Computed values

According to RPBE on rescaled r²SCAN geometries, interstitial C in Ta2N (space group P-31m) (most stable site, C taken from CH4 with release of H2) (remark: not checked against measurements; the lowest interstitial has a host atom off its site, which may take a high barrier to reach; in the undisturbed crystal it would dissolve less, bind to vacancies more strongly and perhaps move faster) has a heat of solution without zero-point correction of 1.21 eV and a solution energy E_sol with r²SCAN ZPE of 0.69 eV. At the PBEsol on r²SCAN geometries level, Bi on Si's site in Ni3Si (space group Pm-3m) (remark: not checked against measurements) shows a solution energy of Bi relative to bulk Bi and bulk Si of 3.35 eV. According to r2SCAN, a substitutional In impurity at the Ni site in trigonal Ni2Al3 (space group P-3m1, #164) (Δμi ≤ 0 and vacancy E_f ≥ 0 as the only bounds on the rich limits, no limits from other compounds) (remark: not checked against measurements) has a solution energy of In under Ni-rich conditions, relative to bulk In of 2.86 eV and a solution energy of In under Al-rich conditions, relative to bulk In of 1.26 eV. At the PBEsol on r²SCAN geometries level, Pd on Os's site in OsAl (space group Pm-3m) (rich limits set by the pure elements or spontaneous vacancies, ignoring other compounds) (remark: not checked against measurements) shows a solution energy of Pd under Os-rich conditions, relative to bulk Pd of -1.26 eV and a solution energy of Pd under Al-rich conditions, relative to bulk Pd of -1.96 eV. According to r2SCAN, a substitutional vanadium impurity at the Si site in hexagonal TaSi2 (space group P6222, #180) (remark: not checked against measurements) has a solution energy of V relative to bulk V and bulk Si of 1.29 eV. According to PBEsol on r²SCAN geometries, a Na interstitial defect in hexagonal Ti2AlC (space group P63/mmc, #194) (remark: not checked against measurements; a structure wasn't relaxed in its final electronic state; it pushes an atom of Al off its site) has a heat of solution of Na from bulk sodium of 3.55 eV. According to PBEsol on r²SCAN geometries, a substitutional Ge impurity at the N site in trigonal V2N (space group P-31m, #162) (energetically preferred site among the inequivalent ones) (remark: not checked against measurements) has an E_sol(Ge) vs. bulk Ge and N2 of 6.60 eV. According to PBEsol on r²SCAN geometries, a substitutional Sc impurity at the Si site in cubic NiSi2 (space group Fm-3m, #225) (remark: not checked against measurements) has a solution energy of Sc relative to bulk Sc and bulk Si of -0.45 eV. At the r2SCAN level, a substitutional Hf impurity at the Al site in tetragonal NbAl3 (space group I4/mmm, #139) (energetically preferred site among the inequivalent ones) (remark: not checked against measurements) shows a solution energy of Hf relative to bulk Hf and bulk Al of 0.91 eV. According to r²SCAN+rVV10 on rescaled r²SCAN geometries, interstitial S in TaN (space group P-62m) (most stable site, S taken from H2S with release of H2) (remark: not checked against measurements; the small cell strains the interstitial, raising its energy) has a heat of solution without zero-point correction of 4.51 eV and a solution energy E_sol with r²SCAN ZPE of 4.46 eV. According to RPBE on r²SCAN geometries, a substitutional Ni impurity at the B site in hexagonal HfB2 (space group P6/mmm, #191) (Δμi ≤ 0 and vacancy E_f ≥ 0 as the only bounds on the rich limits, no limits from other compounds) (remark: not checked against measurements; may not be converged with the cell's size) has a solution energy of Ni under Hf-rich conditions, relative to bulk Ni of 0.35 eV and a solution energy of Ni under B-rich conditions, relative to bulk Ni of 1.82 eV. At the r²SCAN+rVV10 on r²SCAN geometries level, an extra Rh atom in amorphous GeSe (charge 0, mean over cells' lowest sites) (remark: not checked against measurements; a learned potential made the glass) shows an insertion energy relative to bulk Rh of -0.89 eV and an E_sol vs. isolated Rh atom of -6.68 eV. According to PBEsol on rescaled r²SCAN geometries, N bound to the Si vacancy in tetragonal WSi2 (space group I4/mmm, #139) (N with 1 Si and 4 W neighbors, including Si vacancy formation, chemical potentials from gaseous N2 for N and the pure element for Si) (remark: not checked against measurements; vacancy energies converge slowly with the cell's size in this crystal) has a heat of solution without zero-point correction of 3.32 eV and a solution energy E_sol with r²SCAN ZPE of 3.33 eV. According to RPBE on r²SCAN geometries, Ti on Ru's site in RuSi (space group Pm-3m) (rich limits set by the pure elements or spontaneous vacancies, ignoring other compounds) (remark: not checked against measurements) has a solution energy of Ti under Ru-rich conditions, relative to bulk Ti of 0.51 eV and a solution energy of Ti under Si-rich conditions, relative to bulk Ti of 0.04 eV. At the r2SCAN level, a substitutional Cr impurity at the vanadium site in hexagonal V2AlC (space group P63/mmc, #194) (remark: not checked against measurements) shows a solution energy of Cr relative to bulk Cr and bulk V of 1.00 eV. According to optB86b-vdW on r²SCAN geometries, a substitutional Sn impurity at the C site in cubic HfC (space group Fm-3m, #225) (Δμi ≤ 0 and vacancy E_f ≥ 0 as the only bounds on the rich limits, no limits from other compounds) (remark: not checked against measurements) has a solution energy of Sn under Hf-rich conditions, relative to bulk Sn of 5.25 eV and a solution energy of Sn under C-rich conditions, relative to bulk Sn of 6.67 eV. According to RPBE on rescaled r²SCAN geometries, a B interstitial defect in trigonal Ta2C (space group P-3m1, #164) (minimum-energy position, for B2H6 decomposing to dissolved B and free H2) (remark: not checked against measurements) has a heat of solution without zero-point correction of 0.25 eV and a solution energy E_sol with r²SCAN ZPE of -0.05 eV. At the PBEsol on rescaled r²SCAN geometries level, interstitial P in Mo3Si (space group Pm-3n) (most stable site, P taken from PH3 with release of H2) (remark: not checked against measurements) shows a heat of solution without zero-point correction of 5.15 eV and a solution energy E_sol with r²SCAN ZPE of 4.99 eV. According to PBE0-D3(BJ) on r²SCAN+rVV10 geometries, one Kr atom in hydrogenated amorphous Si network (H12Si108) in which 10% of the atoms are H (most stable site in a single supercell, center 2.32 Å from the nearest unperturbed host atom, shortest guest–host distance d(Kr–H) = 2.53 Å) (remark: not checked against measurements; a learned potential made the glass) has a binding energy of the dissolved species in the host (free gas as zero, negative if bound) of 0.08 eV. At the r²SCAN+rVV10 on r²SCAN geometries level, an added Ni atom in a-Al3O3N (charge state q = -1, electron chemical potential at midgap, average over the cells' most stable sites) (remark: not checked against measurements; a learned potential made the glass) shows an insertion energy relative to bulk Ni of 3.75 eV and an E_sol vs. isolated Ni atom of -1.09 eV. According to PBEsol on rescaled r²SCAN geometries, Cl bound to the Nb vacancy in tetragonal Nb4N3 (space group I4/mmm, #139) (most stable of the nonequivalent Nb vacancy sites, Cl with 5 Nb and 8 N neighbors, including vacancy formation, Cl uptake from HCl with H2 evolution, Nb chemical potential set by pure Nb) (remark: not checked against measurements) has a heat of solution without zero-point correction of 2.81 eV and a solution energy E_sol with r²SCAN ZPE of 2.81 eV. According to PBEsol on r²SCAN geometries, a substitutional Be atom in cubic Cu (space group Fm-3m, #225) (remark: not checked against measurements) has a heat of solution of Be from bulk beryllium of 0.01 eV. According to PBEsol on r²SCAN geometries, an added Ni atom in a-ZrSiO4 (charge state q = +1, electron chemical potential at midgap, average over the cells' most stable sites) (remark: not checked against measurements; a learned potential made the glass) has an insertion energy relative to bulk Ni of 1.15 eV and an E_sol vs. isolated Ni atom of -4.31 eV. At the r²SCAN+rVV10 on rescaled r²SCAN geometries level, C bound to the Zr vacancy in orthorhombic ZrSi2 (space group Cmcm, #63) (3 Si and 1 Zr around C, counting the energy to form the vacancy, diamond as the C source, removed Zr placed in a pure Zr reservoir) (remark: not checked against measurements) shows a heat of solution without zero-point correction of 5.21 eV. At the r2SCAN level, an added Ir atom in a-HfAl2O5 (charge state q = -1, electron chemical potential at midgap, average over the cells' most stable sites) (remark: not checked against measurements; a learned potential made the glass; the glass settled further in some cells) shows an insertion energy relative to bulk Ir of 4.03 eV and an E_sol vs. isolated Ir atom of -3.08 eV. According to RPBE on rescaled r²SCAN geometries, Cl bound to the W vacancy in hexagonal WC (space group P-6m2, #187) (Cl in a W vacancy surrounded by 5 W and 5 C, C host atoms displaced from ideal sites, vacancy creation included, Cl supplied from Cl2 gas, removed W to pure W) (remark: not checked against measurements) has a heat of solution without zero-point correction of 8.57 eV and a solution energy E_sol with r²SCAN ZPE of 8.62 eV. According to PBEsol on r²SCAN geometries, a substitutional Mn impurity at the Ti site in tetragonal TiTaN2 (space group I41/amd, #141) (chemically ordered alloy) (remark: not checked against measurements) has a solution energy of Mn relative to bulk Mn and bulk Ti of 3.33 eV. At the rev-vdW-DF2 on r²SCAN+rVV10 geometries level, one He atom in GeSe in non-crystalline form (most stable site in a single supercell, center 2.75 Å from the nearest unperturbed host atom, shortest guest–host distance d(He–Se) = 2.82 Å) (remark: not checked against measurements; a learned potential made the glass) shows a binding energy of the dissolved species in the host (free gas as zero, negative if bound) of 0.23 eV. At the optB86b-vdW on r²SCAN geometries level, In on N's site in Ta5N6 (space group P63/mcm) (remark: not checked against measurements) shows an E_sol(In) vs. bulk In and N2 of 5.98 eV. At the optB86b-vdW on r²SCAN geometries level, a substitutional La impurity at the Si site in orthorhombic TiSi2 (space group Cmcm, #63) (energetically preferred site among the inequivalent ones) (remark: not checked against measurements) shows a solution energy of La relative to bulk La and bulk Si of 3.59 eV. At the optB86b-vdW on r²SCAN geometries level, a substitutional Sb impurity at the N site in cubic WN (space group Pm-3m, #221) (Δμi ≤ 0 and vacancy E_f ≥ 0 as the only bounds on the rich limits, no limits from other compounds) (remark: not checked against measurements) shows a solution energy of Sb under W-rich conditions, relative to bulk Sb of 6.39 eV and a solution energy of Sb under N-rich conditions, relative to bulk Sb of 7.47 eV. According to RPBE on r²SCAN geometries, an added In atom in a-TaC (largest interstitial voids as initial sites, relaxed, arithmetic mean over sites) (remark: not checked against measurements; a learned potential made the glass; the glass settled further at some sites) has an insertion energy relative to bulk In of 1.35 eV.